Calculated properties

[r2SCAN+D3(BJ)] tetragonal MoSbBi (No. 139), at 1 GPa: minimum optical phonon frequency ω_min at the Γ point (imaginary modes negative) = 15.30 cm⁻¹
[r2SCAN] rhombohedral ordered BiTe₀.₅S₀.₅ (No. 160): minimum optical phonon frequency ω_min at the Γ point (imaginary modes negative) = -84.82 cm⁻¹
[HSE06] cubic CrFe₄Pd (No. 216): magnetic moment per atom = 2.72 Bohr magnetons per atom
[DD-r2SCANH] CaSc2Se4 (I422), on the lattice of CaAl2Se4: calculated smallest valence-to-conduction band gap at the same k-point = 2.281 eV
[WC] 3C-SiC (No. 216): calculated smallest valence-to-conduction band gap at the same k-point = 4.503 eV; vs experiment: smallest direct gap = 6.0 eV (3C, 298 K)
[HSE06] AuSn (R-3m) (remark: doubtful: it includes the strain energy of another functional's geometry): ΔE relative to P63/mmc = 82.57 meV per atom
[PET-OMat-S (machine-learned potential)] monoclinic ScInAl₂N₄ (No. 12): G_VRH = 131.3 GPa, E_VRH = 322.8 GPa, Hill-averaged Poisson ratio = 0.230, longitudinal sound velocity vl (polycrystalline) = 8.301 km s⁻¹, polycrystalline transverse sound velocity = 4.918 km s⁻¹, Debye temperature from elastic constants = 745.0 K
[vdW-DF-cx] monoclinic SrCaY₂Au₄Zn₄ (No. 12), +2.4% biaxial strain in (001), no Poisson relaxation (remark: doubtful: the average over energy may be far from the value at the Fermi level itself, and can even change the other way): mean density of states in a window of roughly ±0.4 eV centred on EF = 0.625 states/eV per atom
[MACE-MPA-0 (machine-learned potential)] SrHg2Ga2 (I4/mmm): formation energy = -0.32 eV per atom
[rev-vdW-DF2] trigonal TaWSe₂Te₂ (No. 156) (remark: without LO-TO splitting): maximum zone-center phonon frequency (no LO-TO splitting) = 262 cm⁻¹
[HSE06] orthorhombic RbLi₂Bi (No. 59): frequency of the highest optical mode at Γ in the computed cell = 379.5 cm⁻¹
[PBEsol] tetragonal CsK₂AgO₂ (No. 139): hole conductivity effective mass (directional harmonic mean) = 2.247 m₀, G_VRH = 10.78 GPa, E_VRH = 29.09 GPa, elastic stiffness constant C11 = 55.25 GPa, elastic stiffness constant C12 = 12.56 GPa
[PBEsol] hexagonal MoO₃ (No. 173), +2.4% biaxial strain in (101̄0), no Poisson relaxation: energy relative to the unstrained structure = 8.207 meV per atom, mean in-plane stress σ∥ (positive = tensile) = 4.272 GPa
[r2SCAN] tetragonal Hf₃VPt₄ (No. 107): mean density of states in a window of roughly ±0.4 eV centred on EF = 0.822 states/eV per atom, frequency of the highest optical mode at Γ in the computed cell = 222.5 cm⁻¹
[PBEsol] hexagonal ordered W₀.₅Mo₀.₅C (No. 174): atomic volume = 10.9 Å3/atom
[GW (G₀W₀@r2SCAN)] monoclinic K₂YBiS₄ (No. 10), uniaxially strained by +2.25% along [100]: calculated smallest valence-to-conduction band gap at the same k-point = 3.437 eV